Calculated properties

At the HSE06 ΔSCF on r2SCAN+rVV10 geometries level, a surface Mg atom (bonded to 5 O, and to N of the adsorbate; 0.1 Å above the adsorbate-free surface's top heavy atom; one of 2 alike) beside intact adsorbed SiH2(NHtBu)2 on MgO(100) (clean surface) (adsorbed at an areal density of 0.71/nm²) (remark: its lab check passed, but had no case like this) shows a ΔE_B(Mg 2p3/2) relative to the substrate line of 0.63 eV.

According to HSE06 ΔSCF on r2SCAN+rVV10 geometries, a Mg atom (in C5H5Mg; bonded to 5 C, and to Ge of the surface) of the adsorbed product of the step Ge-H* + MgCp2 → Ge-Mg(C5H5)* + CpH on H/Ge(100)-(2×1) (1 ML, one H per dimer atom) (adsorbed at an areal density of 0.78/nm²) (remark: not checked against measurements; the product may have lower forms) has a chemical shift of the Mg 2p3/2 binding energy relative to Mg bonded to 10 C in gaseous MgCp2 of -1.28 eV.